Simulation summary

r2SCAN on HSE06 geometries run on theta-Al2O3, nitrogen-vacancy pair (N_O–V_O), charge state 0, total spin 1/2, on two O sites coordinated by 3 and 4 Al atoms at average distances of 1.83 and 1.93 Å respectively, approximate point group Cs (remark: this charge is never the stable one) finished: net unpaired spin on all aluminum atoms combined = 0.68 electrons, net unpaired spin on all nitrogen atoms combined = 0.04 electrons, net unpaired spin on all oxygen atoms combined = 0.28 electrons
DD-PBE0 on HSE06 geometries run on wurtzite AlN, lithium-for-aluminum substitution (Li_Al), charge state 0, S = 1, approximately Cs symmetry finished: net unpaired spin on all aluminum atoms combined = 0.00 electrons, net unpaired spin on all lithium atoms combined = 0.06 electrons, net unpaired spin on all nitrogen atoms combined = 1.94 electrons